Computed values

1. orthorhombic AsGeIr (Pmn21): r2SCAN with spin-orbit coupling E_g (r2SCAN+SOC) 0.05 eV
2. BaCd(CO3)2 (R-3): r2SCAN bulk modulus K 73 GPa
3. orthorhombic AuSi (Cmcm): r2SCAN net magnetic moment μ 0.00 μ_B/atom
4. monoclinic AgCdInS3 (Cm): Boltzmann equation in r2SCAN+rVV10 off-diagonal fraction κ_OD/κ_L at room temperature (BTE, r2SCAN) 8.69 %, anisotropy factor κ_lat(max)/κ_lat(min) at room temperature from the BTE with the r2SCAN meta-GGA 1.72, smallest eigenvalue of the κ_L tensor at room temperature (r2SCAN-BTE) 0.87 W m⁻¹ K⁻¹, r2SCAN Boltzmann-equation mean phonon linewidth relative to frequency at room temperature 3.54 %, direction-averaged lattice contribution to the thermal conductivity at room temperature from Boltzmann transport theory at the r2SCAN level 1.12 W m⁻¹ K⁻¹, r²SCAN+rVV10 κ_l,avg at room temperature and grain size d = 20 nm 0.686 W m⁻¹ K⁻¹
5. orthorhombic Al2GeMgN4 (Pmn21): HSE06 theoretical lowest direct bandgap 4.85 eV
6. tetragonal lithium titanosilicate (Li2TiSiO5) (P4/nmm): HSE06 theoretical lowest direct bandgap 5.59 eV
7. orthorhombic B4Ho2Rh5 (Fmmm): r2SCAN minimum over directions of the r2SCAN phonon-limited resistivity ρ at room temperature 38.75 μΩ·cm
8. 4H-ZnS (P63mc): r2SCAN with independent particles and HSE06's gap, at 589 nm refractive-index anisotropy Δn at 589 nm (when below the direct energy gap) 0.010, refractive index at 589 nm (for photon energies below the direct gap) 2.37
9. orthorhombic HfMoNb2(112) slab (Immm): r2SCAN specific surface energy 2.23 J/m^2
10. Hf2ZnAl3 (R-3m): the Boltzmann equation for a metal (r2SCAN, scaled by Ziman's formula, with PBEsol's spin-orbit correction) phonon contribution to the resistivity at 77 K from Ziman's formula with the r2SCAN functional and any spin-orbit coupling (SOC) correction 2.29 μΩ·cm
11. TiTa2Nb2 (C2/m), wavelength: 633, thickness: 10: PBEsol b* (yellowness/blueness) -1, chroma C* 3, solar absorption efficiency of a flat surface 31 %, visible light transmittance of a film 10 nm thick 27 %, width of the photon-energy interval showing hyperbolic behaviour 0.00 eV, 633 nm reflectivity contrast between light polarizations 3 points
12. tetragonal Ba2HfO6Ti (P4mm): HSE06 (remark: without LO-TO splitting) highest Γ-point phonon frequency 775 cm⁻¹